DFT results

[DFT-r2SCAN] monoclinic BeLa2GeO6 (space group C2, No. 5): bulk modulus B = 132 GPa
[DFT-HSE06] Lu2Sn2O7 (space group P41212): atomic volume = 14.2 Å3/atom
[DFT-HSE06] MoO3 (space group P63/m), temperature: 300: largest principal value of the lattice thermal conductivity tensor at 300 K (HSE06, phonon BTE) = 8.13 W/m-K, average isotopically pure lattice thermal conductivity at 300 K (BTE, HSE06) = 3.78 W/m-K, relative weight of the four-phonon channel in the scattering of phonons that carry heat, from HSE06-based Boltzmann transport at 300 K = 16.0 %, HSE06 BTE mean free path Λ50 at 50% thermal conductivity accumulation at 300 K = 19.6 nm, lattice thermal conductivity along the a axis at 300 K from the Boltzmann transport equation with HSE06 = 1.53 W/m-K, lattice thermal conductivity along the b axis at 300 K from the Boltzmann transport equation with HSE06 = 1.53 W/m-K
[DFT-r2SCAN] tetragonal AlFe2 (space group I4/mmm, No. 139): maximum on-site magnetic moment = 2.61 μB, saturation magnetization = 1.54 T, abs(P(EF)) = 20 %, energy change from FM to the most stable non-FM ordering = 74 meV per magnetic atom
[DFT-r2SCAN] tetragonal MgTb2Ge2H (space group P4/mbm, No. 127): electrical resistivity at 300 K = 50.0 uOhm cm
[Boltzmann equation in r2SCAN] tetragonal ordered In0.25Al0.75As (space group I-42m, No. 121), temperature: 300: average κL (r2SCAN, 300 K) = 28.4 W/m-K, minimum over directions of the lattice thermal conductivity κl at 300 K from r2SCAN Boltzmann transport = 25.60 W/m-K, ratio of κL in the most conductive direction to that in the least conductive at 300 K (Boltzmann transport, r²SCAN) = 1.16, r2SCAN Boltzmann-equation mean phonon linewidth relative to frequency at 300 K = 0.35 %, off-diagonal fraction κOD/κL at 300 K (BTE, r2SCAN) = 0.32 %
[Meep, on r2SCAN with the gap of HSE06] tetragonal Ga2Ni4Hf4SbAs (space group I-4, No. 82): extinction ratio of the wire grid at 365 nm = 65.6 dB, 365 nm transmittance as a wire-grid polarizer = 58 %
[DFT-r2SCAN] Hf4TiSn3O16 (space group P2): bulk modulus B = 197 GPa
[phonons alone in r2SCAN, at 300 K] Mg11N (space group P-3m1): r2SCAN electron mean free path at 300 K = 14.4 nm
[PBEsol+U, on the structure from r2SCAN+rVV10] triclinic Mn4Sb2S7 (space group P-1, No. 2): ε∞ = 12.43
[r2SCAN, with independent particles] orthorhombic Ru7Hf4As6 (space group Amm2, No. 38): imaginary refractive index k of the film at 365 nm = 2.65, film refractive index at 365 nm = 3.08
[DFT-HSE06] RbSbTeSe (space group P1): calculated minimum direct band gap = 1.37 eV, calculated fundamental gap including spin–orbit effects = 1.22 eV
[r2SCAN+rVV10] monoclinic Sn3PbSe4 (space group Pm, No. 6), temperature: 300: lattice contribution to the thermal conductivity at 300 K, maximized over direction (Boltzmann equation, r2SCAN functional) = 1.93 W/m-K, isotropic average of the lattice thermal conductivity tensor at 300 K without isotopic disorder (phonon Boltzmann equation, r2SCAN meta-GGA) = 1.23 W/m-K, τ_4ph⁻¹/τ_tot⁻¹ for heat-carrying modes (r2SCAN-BTE, T = 300 K) = 12.1 %, phonon mean free path at 50% cumulative lattice thermal conductivity at 300 K (BTE, r2SCAN) = 10.6 nm, lattice contribution to the thermal conductivity along a at 300 K (Boltzmann transport, r2SCAN functional) = 0.61 W/m-K, lattice thermal conductivity along the b axis at 300 K (BTE, r2SCAN) = 1.93 W/m-K
[DD-r2SCANH with spin-orbit coupling] orthorhombic VBiO4 (space group Pnc2, No. 30): DD-r²SCANH direct–fundamental gap difference Eg,dir − Eg = 0.16 eV
[r2SCAN+rVV10] tetragonal Al3TlAs4 (space group I-42m, No. 121): bulk modulus B = 70 GPa
[r2SCAN+U+rVV10] Mg2TiCl6 (space group Pnnm): formation energy per atom = -2.05 eV per atom